- Zr4GeSi (space group P4/mcc), neutral H interstitial, 24-atom cell, from the pure elements: PET-OMat-S (machine-learned potential) formation energy -0.79 eV